Calculated properties

ωB97X-D3(BJ) predicts that the pre-reactive complex for gas-phase ligand exchange between Al(C2H5)(CH3)2 and Zn(C2H5)2 to form Al(C2H5)2(CH3) and Zn(C2H5)(CH3) (singlet) has a Zn-C internuclear distance for the bond formed in going from reactants to products of 2.70 Å and a MBO(Zn–C) for the bond formed during the reaction of 0.11.